At the transition-state theory on CCSD(T)//PBE0-D3(BJ) level, the gas-phase reaction Sb(NEt2)3 → Sb(NHEt)(NEt2)2 + C2H4 (remark: not checked against measurements) shows a log10(k∞/s⁻¹) at 200 °C of -15.6, a log10(k∞/s⁻¹) at 300 °C of -10.5 and a log10(k∞/s⁻¹) at 400 °C of -7.0.

According to transition-state theory on CCSD(T)//PBE0-D3(BJ), the gas-phase reaction BMe2(vinyl) → BHMe2 + C2H2 (remark: not checked against measurements) has a log10(k∞/s⁻¹) at 200 °C of -11.6, a log10(k∞/s⁻¹) at 300 °C of -7.3 and a log10(k∞/s⁻¹) at 400 °C of -4.2.

At the transition-state theory on PBE0-D3(BJ) level, the gas-phase reaction InMe2(OiPr) → InMe2(OH) + propene (remark: not checked against measurements) shows a log10(k∞/s⁻¹) at 200 °C of -13.5, a log10(k∞/s⁻¹) at 300 °C of -8.7 and a log10(k∞/s⁻¹) at 400 °C of -5.3.

According to transition-state theory on r2SCAN-D4//PBE0-D3(BJ), the gas-phase reaction TiH(NEtMe)3 → Ti(NEtMe)2 + HNEtMe (remark: not checked against measurements; the saddle lies below the separated products; the program warned about an electronic state; the products need a change of spin) has a log10(k∞/s⁻¹) at 200 °C of -9.1, a log10(k∞/s⁻¹) at 300 °C of -5.2 and a log10(k∞/s⁻¹) at 400 °C of -2.4.

At the transition-state theory on PBE0-D3(BJ) level, the gas-phase reaction Zr(NMe2)3(NiPr2) → Zr(NHiPr)(NMe2)3 + propene (remark: not checked against measurements) shows a log10(k∞/s⁻¹) at 200 °C of -17.1, a log10(k∞/s⁻¹) at 300 °C of -11.8 and a log10(k∞/s⁻¹) at 400 °C of -8.1.

At the transition-state theory on CCSD(T)//PBE0-D3(BJ) level, the gas-phase reaction Si(OMe)4 → SiH(OMe)3 + HCHO (remark: not checked against measurements) shows a log10(k∞/s⁻¹) at 200 °C of -23.6, a log10(k∞/s⁻¹) at 300 °C of -17.1 and a log10(k∞/s⁻¹) at 400 °C of -12.6.

According to transition-state theory on r2SCAN-D4//PBE0-D3(BJ), the gas-phase reaction Hf(NHtBu)(OMe)3 → Hf(NH2)(OMe)3 + Me2C=CH2 (remark: not checked against measurements) has a log10(k∞/s⁻¹) at 200 °C of -17.6, a log10(k∞/s⁻¹) at 300 °C of -12.1 and a log10(k∞/s⁻¹) at 400 °C of -8.3.

At the transition-state theory on ωB97M(2)//PBE0-D3(BJ) level, the gas-phase reaction SiF3(NMe2) → SiHF3 + MeN=CH2 (remark: not checked against measurements) shows a log10(k∞/s⁻¹) at 200 °C of -23.7, a log10(k∞/s⁻¹) at 300 °C of -17.2 and a log10(k∞/s⁻¹) at 400 °C of -12.7.

At the transition-state theory on ωB97M(2)//PBE0-D3(BJ) level, the gas-phase reaction BH2(NEtMe) → BH + HNEtMe (remark: not checked against measurements; the saddle lies below the separated products; the program warned about an electronic state) shows a log10(k∞/s⁻¹) at 200 °C of -38.8, a log10(k∞/s⁻¹) at 300 °C of -28.9 and a log10(k∞/s⁻¹) at 400 °C of -22.0.

According to transition-state theory on CCSD(T)//PBE0-D3(BJ), the gas-phase reaction Hf(NHMe)(NMe2)3 → HfH(NMe2)3 + HN=CH2 (remark: not checked against measurements; the saddle lies below the separated products) has a log10(k∞/s⁻¹) at 200 °C of -7.6, a log10(k∞/s⁻¹) at 300 °C of -4.1 and a log10(k∞/s⁻¹) at 400 °C of -1.6.

According to transition-state theory on ωB97M(2)//PBE0-D3(BJ), the gas-phase reaction Ta(OEt)5 → Ta(OH)(OEt)4 + C2H4 (remark: not checked against measurements) has a log10(k∞/s⁻¹) at 200 °C of -15.1, a log10(k∞/s⁻¹) at 300 °C of -10.1 and a log10(k∞/s⁻¹) at 400 °C of -6.5.

At the transition-state theory on PBE0-D3(BJ) level, the gas-phase reaction Y(NEtMe)3 → YH(NEtMe)2 + MeN=CHMe (remark: not checked against measurements; the saddle lies below the separated products) shows a log10(k∞/s⁻¹) at 200 °C of 0.3, a log10(k∞/s⁻¹) at 300 °C of 3.9 and a log10(k∞/s⁻¹) at 400 °C of 6.4.